Computed values

1. AlBP₂ in P3m1, trigonal, under 10 GPa: DFT (PBEsol) calculated energy gap 0.00 eV
2. NbTi₂AlB in P4/mmm, tetragonal: DFT-LDA atomic volume 15.1 A^3/atom
3. MgLu₂GeO₆ in R3̄, rhombohedral: DFT (PBEsol) calculated lowest direct bandgap 4.523 eV
4. LiAg₂Sc₃O₆ in C2/m, monoclinic: HSE06 hybrid DFT calculated lowest direct bandgap 4.003 eV
5. Cu₂AlBSe₄ in I4̄, tetragonal, uniaxial strain ∥ [001]: -1.5%: r2SCAN meta-GGA atomic volume 19.1 A^3/atom
6. InGa₃AlP₅ in R3m, rhombohedral: DFT (PBEsol) E_f -0.38 eV atom⁻¹
7. GaAlN₂ in P4/mmm, tetragonal, (100)-plane biaxial strain: -2%: PBEsol+D3(BJ) strain energy 14.57 meV per atom, average of the two in-plane principal stresses (tension taken as positive) -13.64 GPa
8. Sn₅GeSiC₃ in Cm, monoclinic: HSE06 hybrid DFT calculated energy gap 0.00 eV
9. HfZrCo₂As₂ in P4̄m2, tetragonal: DFT (PBEsol) directionally averaged hole effective mass (harmonic mean) 1.183 m₀, VRH shear modulus G 90.09 GPa, VRH-averaged elastic modulus E 229.7 GPa, c11 288.2 GPa, c12 116.7 GPa
10. Rb₂MgGeO₄ in I4̄, tetragonal: r2SCAN meta-GGA effective mass of electrons 0.39 m₀
11. K₂GeSeTe in P2₁/m, monoclinic: DFT-LDA effective mass of electrons 0.28 m₀
12. In₂SSe₂ in Imm2, orthorhombic: HSE06 hybrid DFT E_f -0.64 eV atom⁻¹
13. BaPdAu₂ in R3̄m, rhombohedral: DFT (PBEsol) (remark: doubtful) room-temperature resistivity 17.3 μΩ-cm
14. CaGaAlSe₄ in Cmcm, orthorhombic: r2SCAN meta-GGA (remark: doubtful) directionally averaged hole effective mass (harmonic mean) 1.202 m₀
15. BaCa2Bi2 in P-3m1: PET-MAD-S 1.6+D3(BJ) (machine-learned potential) frequency of the lowest Γ-point optical mode (negative values denote imaginary frequencies) 58.08 1/cm
16. CrNiF₆ in R3̄, rhombohedral: DFT-LDA (remark: doubtful: it includes the strain energy of another functional's geometry) E_f -2.32 eV atom⁻¹